{"formula": "Cu", "sg": "Fm-3m", "case": "in biaxial tension in (110), equal strains in the plane, free along its normal", "xc": "DFT-r2SCAN", "average in-plane true stress at 0.8% biaxial strain [GPa]": 2.23, "average in-plane true stress at 2% biaxial strain [GPa]": 5.37, "average in-plane true stress at 4% biaxial strain [GPa]": 10.0, "average in-plane true stress at 6% biaxial strain [GPa]": 14.0}
{"formula": "carborundum (SiC)", "sg": "No. 186", "case": "polytype 4H, balanced biaxial tensile strain parallel to (10-10), thickness free to relax", "xc": "DFT-r2SCAN", "remark": "past the first instability in r2SCAN", "average in-plane true stress at 16% biaxial strain [GPa]": 46.6, "average in-plane true stress at 18% biaxial strain [GPa]": 47.1, "average in-plane true stress at 20% biaxial strain [GPa]": 47.0, "average in-plane true stress at 22% biaxial strain [GPa]": 46.2, "average in-plane true stress at 24% biaxial strain [GPa]": 44.7}
{"formula": "elemental silicon (Si)", "sg": "No. 227", "case": "(110) biaxial tension, equal in-plane strains, zero out-of-plane normal stress", "xc": "DFT-PBEsol", "average in-plane true stress at 12% biaxial strain [GPa]": 16.4, "average in-plane true stress at 14% biaxial strain [GPa]": 17.2, "average in-plane true stress at 16% biaxial strain [GPa]": 17.7, "average in-plane true stress at 18% biaxial strain [GPa]": 17.8, "average in-plane true stress at 20% biaxial strain [GPa]": 17.5}
{"formula": "gallium(III) nitride (GaN)", "sg": "No. 186", "case": "wurtzite, equibiaxial tensile strain in the (11-20) plane, out-of-plane stress relaxed", "xc": "DFT-r2SCAN", "average in-plane true stress at 0.8% biaxial strain [GPa]": 3.17, "average in-plane true stress at 2% biaxial strain [GPa]": 7.87, "average in-plane true stress at 4% biaxial strain [GPa]": 15.0, "average in-plane true stress at 6% biaxial strain [GPa]": 21.2, "average in-plane true stress at 8% biaxial strain [GPa]": 26.4, "average in-plane true stress at 10% biaxial strain [GPa]": 30.3}
{"formula": "TiN", "sg": "Fm-3m", "case": "in biaxial tension in (100), equal strains in the plane, free along its normal", "xc": "RPBE", "average in-plane true stress at 0.8% biaxial strain [GPa]": 4.68, "average in-plane true stress at 2% biaxial strain [GPa]": 10.7, "average in-plane true stress at 4% biaxial strain [GPa]": 18.7}
{"formula": "tantalum mononitride (TaN)", "sg": "No. 187", "case": "isostructural with WC, stretched biaxially to equal strains in the (0001) plane, thickness free to change", "xc": "DFT-PBEsol", "average in-plane true stress at 0.8% biaxial strain [GPa]": 6.44, "average in-plane true stress at 2% biaxial strain [GPa]": 15.3, "average in-plane true stress at 4% biaxial strain [GPa]": 28.2, "average in-plane true stress at 6% biaxial strain [GPa]": 38.9, "average in-plane true stress at 8% biaxial strain [GPa]": 47.6, "average in-plane true stress at 10% biaxial strain [GPa]": 54.5}
{"formula": "aluminium (Al)", "sg": "No. 225", "case": "(110) biaxial tension, equal in-plane strains, zero out-of-plane normal stress", "xc": "DFT-PBEsol", "remark": "past the first instability in r2SCAN", "average in-plane true stress at 14% biaxial strain [GPa]": 11.1, "average in-plane true stress at 16% biaxial strain [GPa]": 11.6, "average in-plane true stress at 18% biaxial strain [GPa]": 11.9, "average in-plane true stress at 20% biaxial strain [GPa]": 12.0, "average in-plane true stress at 22% biaxial strain [GPa]": 12.1, "average in-plane true stress at 24% biaxial strain [GPa]": 12.0}
{"formula": "moly disilicide (MoSi2)", "sg": "No. 139", "case": "C11b-type, under equal biaxial tensile strains in (100), zero stress normal to the plane", "xc": "RPBE", "remark": "past the first instability in r2SCAN", "average in-plane true stress at 10% biaxial strain [GPa]": 27.1, "average in-plane true stress at 12% biaxial strain [GPa]": 28.0, "average in-plane true stress at 13% biaxial strain [GPa]": 27.8, "average in-plane true stress at 14% biaxial strain [GPa]": 26.0}
{"formula": "Ga2O3", "sg": "C2/m", "case": "β-gallia-type structure, axes b < c < a, β = 104°, in biaxial tension in (010), equal strains in the plane, free along its normal", "xc": "DFT-r2SCAN", "remark": "past the first instability in r2SCAN", "average in-plane true stress at 8% biaxial strain [GPa]": 22.5, "average in-plane true stress at 8.5% biaxial strain [GPa]": 22.8, "average in-plane true stress at 9% biaxial strain [GPa]": 23.0, "average in-plane true stress at 10% biaxial strain [GPa]": 22.8, "average in-plane true stress at 11% biaxial strain [GPa]": 22.4, "average in-plane true stress at 12% biaxial strain [GPa]": 22.7}
{"formula": "NiSi", "sg": "Pnma", "case": "MnP-type structure, axes b < a < c, in biaxial tension in (100), equal strains in the plane, free along its normal", "xc": "DFT-r2SCAN", "remark": "not well converged with the k-mesh, so an early peak may not be real", "average in-plane true stress at 7% biaxial strain [GPa]": 12.8, "average in-plane true stress at 7.2% biaxial strain [GPa]": 12.6, "average in-plane true stress at 7.5% biaxial strain [GPa]": 11.2, "average in-plane true stress at 8% biaxial strain [GPa]": 10.7}
{"formula": "C", "sg": "Fd-3m", "case": "in biaxial tension in (110), equal strains in the plane, free along its normal", "xc": "RPBE", "average in-plane true stress at 0.8% biaxial strain [GPa]": 9.12, "average in-plane true stress at 2% biaxial strain [GPa]": 21.6, "average in-plane true stress at 4% biaxial strain [GPa]": 39.6, "average in-plane true stress at 6% biaxial strain [GPa]": 54.2, "average in-plane true stress at 8% biaxial strain [GPa]": 65.7, "average in-plane true stress at 10% biaxial strain [GPa]": 74.4}
{"formula": "gallium(III) arsenide (GaAs)", "sg": "No. 216", "case": "(100) biaxial tension, equal in-plane strains, zero out-of-plane normal stress", "xc": "DFT-PBEsol", "average in-plane true stress at 0.8% biaxial strain [GPa]": 0.89, "average in-plane true stress at 2% biaxial strain [GPa]": 2.12, "average in-plane true stress at 4% biaxial strain [GPa]": 3.93, "average in-plane true stress at 6% biaxial strain [GPa]": 5.48, "average in-plane true stress at 8% biaxial strain [GPa]": 6.77, "average in-plane true stress at 10% biaxial strain [GPa]": 7.82}